Calculations on the reaction O-H* + CoCp(CO)2 → O-Co(CO)2* + CpH (CoCp(CO)2 = dicarbonyl(cyclopentadienyl)cobalt) at a full inhibitor layer of (dimethylamino)trimethylsilane (bound by SiMe3(NMe2) + H* → SiC3H9* + C2H7N; 2.8 per nm²), less one molecule per cell, on amorphous SiO2 with 4.1 OH per 100 Å² of surface (1.45 nm² cell, gas at 10 Pa) with transition-state theory on ωB97M-V//r2SCAN+rVV10 (remark: not checked against measurements; one patch of a glass that a learned potential made; the slab has a lower form; with estimated vibrations) yield a base-10 logarithm of the per-site net rate in s⁻¹ at 150 °C, assuming no competing reactions of -22.6, a base-10 logarithm of the per-site net rate in s⁻¹ at 250 °C, assuming no competing reactions of -18.4 and a base-10 logarithm of the per-site net rate in s⁻¹ at 350 °C, assuming no competing reactions of -15.5. With transition-state theory on r2SCAN+rVV10, we obtain for the reaction Hf(NMe2)4 → C8H23HfN4* + H* (by C-H scission, on the surface's metal atoms; Hf(NMe2)4 = tetrakis(dimethylamido)hafnium) at a full inhibitor layer of aniline (bound by aniline → C6H6N* + ½ H2; 3.5 per nm²) on W(110)-(2×1)-O (0.5 ML, threefold hollow sites) (1.70 nm² cell, gas at 10 Pa) (remark: not checked against measurements; a product has no bond to the surface, and might desorb; with estimated vibrations) a log10 k_r (reverse reaction, k_r in s⁻¹) at 250 °C of 2.0. Calculations on HfCl4 adsorbed on a full inhibitor layer of (dimethylamino)trimethylsilane (bound by SiMe3(NMe2) + H* → SiC3H9* + C2H7N; 2.8 per nm²) on wurtzite CoO(0001) with 5.7 bridging OH per nm² (a model of native cobalt oxide) (1.40 nm² cell) with r2SCAN+rVV10 yield a smallest separation between an Hf atom of the molecule and an H atom of an inhibitor of 2.99 Å, a z(Hf, precursor) − z(top heavy atom, undisturbed layer) of 3.5 Å and a Bader charge of the adsorbate of 0.00 e. With transition-state theory on optB88-vdW//r2SCAN+rVV10, we obtain for the reaction Ru(C5H5)(CO)2* + H2 → RuH(CO)2* + CpH on O-Ru(C5H5)(CO)2*-bearing amorphous Ta2O5 (4.7 OH per nm²) from O-H* + Ru(C5H5)(C2H5)(CO)2 → O-Ru(C5H5)(CO)2* + C2H6 (1.27 nm² cell, gas at 10 Pa) (remark: not checked against measurements; a higher saddle may lie on the way; one patch of a glass that a learned potential made; the slab has a lower form) a decadic logarithm of the rate coefficient in s⁻¹ for reaction out of the adsorbed state at 250 °C of -3.1. Calculations on RuO4 adsorbed on a full inhibitor layer of 1-octanethiol (bound by OctSH → C8H17S* + ½ H2; 5.7 per nm²), less one molecule per cell, on clean Ru(0001) (1.57 nm² cell, gas at 10 Pa) with transition-state theory on rev-vdW-DF2//r2SCAN+rVV10 (remark: not checked against measurements; its electronic state is in doubt; the reference layer relaxed to a lower form; with estimated vibrations) yield a log10 θ_eq of the intact molecule at 250 °C, neglecting reactions of 0.0. Calculations on AlCl3 adsorbed on clean Mo(110) (1.12 nm² cell) with rev-vdW-DF2//r2SCAN+rVV10 (remark: this method missed its lab check on desorption) yield a ΔE_ads for the molecularly adsorbed state (negative = stable) of -2.67 eV. Calculations on the reaction Ru(chd)(CO)3 → Ru(chd)(CO)2* + CO* (Ru(chd)(CO)3 = tricarbonyl(1,3-cyclohexadiene)ruthenium) at a full inhibitor layer of acetylacetone (enol) (bound by Hacac → C5H7O2* + ½ H2; 2.7 per nm²), less one molecule per cell, on bare Cu(111) (1.48 nm² cell, gas at 10 Pa) with transition-state theory on rev-vdW-DF2//r2SCAN+rVV10 (remark: not checked against measurements; the inhibitors move aside, over an unknown barrier; with estimated vibrations) yield an Arrhenius activation energy of the reaction from the adsorbed state at 250 °C of 0.60 eV, a decadic logarithm of the rate coefficient in s⁻¹ for reaction out of the adsorbed state at 250 °C of 5.7, a log10 k_r (reverse reaction, k_r in s⁻¹) at 250 °C of 4.8 and a log10 of the gross forward rate per site in s⁻¹ at 250 °C, not corrected for the reverse reaction of 0.2. With optB88-vdW//r2SCAN+rVV10, we obtain for bis(ethylcyclopentadienyl)ruthenium adsorbed on a full inhibitor layer of ethanethiol (bound by EtSH → C2H5S* + ½ H2; 5.0 per nm²), less one molecule per cell, on clean (100) surface of TiN (1.78 nm² cell) (remark: not checked against measurements) a ΔE_ads for the molecularly adsorbed state (negative = stable) of -1.17 eV. With optB88-vdW//r2SCAN+rVV10, we obtain for the reaction Hf(NEtMe)4 → Hf(NEtMe)3* + NEtMe* (opening one of the surface's Si-Si bonds; Hf(NEtMe)4 = tetrakis(ethylmethylamido)hafnium) on Cl/Si(100)-(2×1) at one Cl per dimer atom (1.18 nm² cell) (remark: r2SCAN+rVV10 missed its lab check on barriers; a higher saddle may lie on the way; a lower path may exist; an electron probably moves on adsorption; crowded by its periodic images) an E_a from the adsorbed state of 3.14 eV. Calculations on the reaction Ru(PhEt)(Et-chd) → Ru(PhEt)* + Et-chd (Ru(PhEt)(Et-chd) = (1-ethyl-1,4-cyclohexadiene)(ethylbenzene)ruthenium) on a-Si2N2O with mixed termination (1.7 NH2 + 3.4 OH + 3.4 NH per nm²) (1.18 nm² cell) with optB88-vdW//r2SCAN+rVV10 (remark: not checked against measurements; its edge-sharing tetrahedra may be unusually reactive; one patch of a glass that a learned potential made; the slab has a lower form) yield a ΔE, separated reactants → separated products of 1.56 eV. Calculations on the reaction O-H* + Ru(EtCp)(dmpd) → O-Ru(dmpd)* + EtCpH (Ru(EtCp)(dmpd) = (2,4-dimethylpentadienyl)(ethylcyclopentadienyl)ruthenium) on amorphous Al2O3 with 7.2 OH per 100 Å² of surface (1.11 nm² cell, gas at 10 Pa) with transition-state theory on ωB97M-V//r2SCAN+rVV10 (remark: r2SCAN+rVV10 missed its lab check on sticking probabilities; crowded by its periodic images; one patch of a glass that a learned potential made; the slab has a lower form) yield a base-10 logarithm of the per-site net rate in s⁻¹ at 150 °C, assuming no competing reactions of -17.2, a base-10 logarithm of the per-site net rate in s⁻¹ at 250 °C, assuming no competing reactions of -12.6, a base-10 logarithm of the per-site net rate in s⁻¹ at 350 °C, assuming no competing reactions of -10.0 and a base-10 logarithm of the per-site net rate in s⁻¹ at 450 °C, assuming no competing reactions of -8.3. Calculations on the reaction [C4H9S]* + MoCl5 → Cl* + [C4H9S]MoCl4 at a full inhibitor layer of butanethiol (bound by BuSH + F* → C4H9S* + HF; 4.2 per nm²), less one molecule per cell, on amorphous HfO2 with 6.7 × 10¹⁴ F atoms/cm² (1.19 nm² cell, gas at 10 Pa) with transition-state theory on HSE06-D3(BJ)//r2SCAN+rVV10 (remark: not checked against measurements; from a constrained structure, not a true saddle; one patch of a glass that a learned potential made; the slab has a lower form; the top may be a constrained point on the way into the layer; with estimated vibrations) yield an Arrhenius activation energy of the reaction from the adsorbed state at 400 °C of 0.65 eV, a decadic logarithm of the rate coefficient in s⁻¹ for reaction out of the adsorbed state at 400 °C of 8.3, a log10 k_r (reverse reaction, k_r in s⁻¹) at 400 °C of 6.6 and a log10 of the fraction of impinging molecules that react at 400 °C of -1.9. Calculations on the reaction MoCl5 → MoCl4* + Cl* on hydroxylated hexagonal La2O3(0001), with 10.0 OH per nm² (1.20 nm² cell) with ωB97M-V//r2SCAN+rVV10 (remark: not checked against measurements; other bonds change too; the slab has a lower form; the surface has many forms, and lower ones may exist) yield a ΔE_r for forming the adsorbed products from the non-interacting reactants of -4.83 eV. With transition-state theory on rev-vdW-DF2//r2SCAN+rVV10, we obtain for bis(ethylcyclopentadienyl)ruthenium adsorbed on a full inhibitor layer of 3-hexyne (bound by hexyne + H* → C6H11*; 2.7 per nm²) on a-MoO3 with 4.1 OH/nm² (Mo native oxide model) (1.46 nm² cell) (remark: not checked against measurements; one patch of a glass that a learned potential made; with estimated vibrations) a log10 of the molecular desorption rate constant in s⁻¹ at 150 °C of 12.5. Calculations on the reaction Ru(EtCp)* + H2 → RuH* + EtCpH on amorphous WO3 with 4.1 OH per nm² (a model of tungsten's native oxide), carrying the product of O-H* + Ru(EtCp)(NC4H4) → O-Ru(EtCp)* + pyrrole (1.46 nm² cell, gas at 10 Pa) with transition-state theory on optB88-vdW//r2SCAN+rVV10 (remark: not checked against measurements; a lower path may exist; one patch of a glass that a learned potential made; the reference surface relaxed to a lower form; with estimated vibrations) yield a log10 k_r (reverse reaction, k_r in s⁻¹) at 250 °C of 8.0. With transition-state theory on r2SCAN+rVV10, we obtain for the reaction MoOCl4 → MoOCl3* + Cl* on clean Rh(111) (0.99 nm² cell, gas at 10 Pa) (remark: this method missed its lab check on sticking probabilities; a lower, reacted state exists; an upper limit; no saddle was found; r2SCAN+rVV10's magnetism here may be an artefact) a log10 of the fraction of impinging molecules that react at 250 °C of 0.0. With HSE06-D3(BJ)//r2SCAN+rVV10, we obtain for H2O adsorbed on a full inhibitor layer of octylphosphonic acid (bound by OctPO3H2 + NH2* → PC8H18O3* + NH3; 4.3 per nm²) on NH2/NH-terminated amorphous Si3N4 (4.3 NH2/nm², 4.3 NH/nm²) (1.16 nm² cell) (remark: r2SCAN+rVV10 missed its lab check on layers' densities and losses; one patch of a glass that a learned potential made; the slab has a lower form) a ΔE_ads for the molecularly adsorbed state (negative = stable) of -0.13 eV. Calculations on the reaction HfCl4 → HfCl3* + Cl* at a full inhibitor layer of pyridine (bound by pyridine → pyridine*; 1.9 per nm²) on OH-terminated disordered RuO2 layer on Ru(0001) at 3.8 OH/nm², modelling native ruthenium oxide (1.57 nm² cell) with r2SCAN+rVV10 (remark: not checked against measurements; one patch of a glass that a learned potential made; the reference layer relaxed to a lower form) yield a ΔE_r for forming the adsorbed products from the non-interacting reactants of -3.13 eV. With RPBE//r2SCAN+rVV10, we obtain for the reaction Ru(PhEt)(Et-chd) → Ru(PhEt)* + Et-chd* (with further changes of bonds; Ru(PhEt)(Et-chd) = (1-ethyl-1,4-cyclohexadiene)(ethylbenzene)ruthenium) on bare C54-TiSi2(001) (1.57 nm² cell) (remark: r2SCAN+rVV10 missed its lab check on barriers; a higher saddle may lie on the way; crowded by its periodic images; other bonds change too; the adsorbed molecule has a nearly broken bond; the saddle may be that of another motion; the slab has a lower form) an E_a from the adsorbed state of 1.51 eV. With transition-state theory on optB88-vdW//r2SCAN+rVV10 (no better than guessing on published processes), we obtain for the initial uptake of diethylzinc with no inhibitor on bare Mo(110) vs. a-HfO2 (6.7 OH/nm²) (precursor at 10 Pa) (remark: r2SCAN+rVV10 missed its lab check on sticking probabilities; first steps on ideal surfaces, not a film's selectivity; one patch of a glass that a learned potential made; this approach missed its lab check on selectivity; uptake on Mo(110) may be too high) a decadic logarithm of the uptake rate ratio r(Mo(110))/r(HfO2) at 150 °C of 1.5, a decadic logarithm of the uptake rate ratio r(Mo(110))/r(HfO2) at 250 °C of 2.2 and a decadic logarithm of the uptake rate ratio r(Mo(110))/r(HfO2) at 350 °C of 2.7. Calculations on the reaction MoCl5 → MoCl3* + Cl* + Cl* (in which further bonds part too) on (0001) facet of wurtzite-type ZnO bearing 5.6 bridging hydroxyl (OH) groups per square nanometer (1.08 nm² cell) with r2SCAN+rVV10 (remark: this method missed its lab check on barriers; a lower path may exist; includes a rearrangement of the surface; other bonds change too; the polar slab has an unscreened field) yield an E_a from the adsorbed state of 0.53 eV.